Computed values

1. Ag at the coincidence interface of Ru(0001) with Al-terminated α-Al2O3(0001), most stable site, one solute atom per 0.76 nm², matched at 3:1 surface cells, rotated by 30°, Al2O3 strained by -1.6% and -1.6%: r2SCAN (remark: an idealized interface, with no sites tried inside the Al2O3) distance between the silver solute and its closest oxygen neighbor 2.40 Å, distance between the silver solute and its closest aluminum neighbor 2.51 Å, distance between the silver solute and its closest ruthenium neighbor 2.68 Å, local magnetic moment of the Ag solute from Hirshfeld analysis 0.00 μ_B, Voronoi volume of the Ag solute 14.3 Å^3